Calculated properties

| Crystal | Symmetry | Functional | Result |
|---|---|---|---|
| Fe3Co3Si2 | Pmmm | r2SCAN | electric field gradient Vzz at Si 1.76 ×10²¹ V/m²; electric field gradient asymmetry η at the silicon nucleus 0.58 |
| La3Pd2Si3 | Cmcm, orthorhombic | r2SCAN | electric field gradient Vzz at Pd 18.3 ×10²¹ V/m²; electric field gradient asymmetry η at the palladium nucleus 0.06; magnitude of CQ(Pd) 292 MHz; highest-frequency Pd NQR line 87.7 MHz |
| BaAsN | C2/m, monoclinic | r2SCAN+rVV10 | electric field gradient Vzz at Ba 6.41 ×10²¹ V/m²; electric field gradient asymmetry η at the barium nucleus 0.43; magnitude of CQ(Ba) 36.6 MHz; highest-frequency Ba NQR line 18.8 MHz; electric field gradient Vzz at As 24.4 ×10²¹ V/m²; electric field gradient asymmetry η at the arsenic nucleus 0.22 |
| SrLa3Ir8 | R3m, rhombohedral | r2SCAN | electric field gradient Vzz at Sr -0.15 ×10²¹ V/m²; electric field gradient asymmetry η at the strontium nucleus 0.00; magnitude of CQ(Sr) 1.07 MHz; highest-frequency Sr NQR line 0.179 MHz |
| CsCaH2F | P4/mmm, tetragonal | r2SCAN | electric field gradient Vzz at F 1.14 ×10²¹ V/m²; electric field gradient asymmetry η at the fluorine nucleus 0.00 |
| KCdSbSe3 | P21/m | r2SCAN+rVV10 | electric field gradient Vzz at K 0.50 ×10²¹ V/m²; electric field gradient asymmetry η at the potassium nucleus 0.76; magnitude of CQ(K) 0.733 MHz; highest-frequency K NQR line 0.400 MHz; electric field gradient Vzz at Cd 3.68 ×10²¹ V/m²; electric field gradient asymmetry η at the cadmium nucleus 0.53 |
| Cs3FeO3 | P21/c, monoclinic | r2SCAN+U | electric field gradient Vzz at Fe 8.25 ×10²¹ V/m²; electric field gradient asymmetry η at the iron nucleus 0.25 |
| KNaLaNbO5 | P4/nmm, tetragonal | r2SCAN | electric field gradient Vzz at K 1.62 ×10²¹ V/m²; electric field gradient asymmetry η at the potassium nucleus 0.00; magnitude of CQ(K) 2.36 MHz; highest-frequency K NQR line 1.18 MHz; electric field gradient Vzz at Na 0.64 ×10²¹ V/m²; electric field gradient asymmetry η at the sodium nucleus 0.00 |